Formula & Space group & Case & Functional & Remark & CBM effective mass [m_0] \\
\hline
ZrSn2S6 & P-31m, No. 162 & 2D form, 1L & LDA & - & 0.34 \\
Cs2K2CdAs2 & R-3m, No. 166 & - & mBEEF & - & 0.32 \\
Li2Sr2AsP & Pmc2_1, No. 26 & - & mTASK & - & 0.53 \\
Mo3S2Se3Te & Cm, No. 8 & - & r2SCAN+D3(BJ)-ATM+SOC & doubtful & 0.64 \\
Ca2CuAgTe2F2 & P-4m2 & - & PBEsol & - & 0.22 \\
LiAgCuTaTe4 & P222, No. 16 & - & HSE06 & - & 1.01 \\
SrI2 & R-3m, No. 166 & 2D form, 1L & mBEEF & - & 0.65 \\
Cu4Hf2Se5S & Pm, No. 6 & - & PBEsol & doubtful: the gap is so narrow that the bands may be inverted & 0.71 \\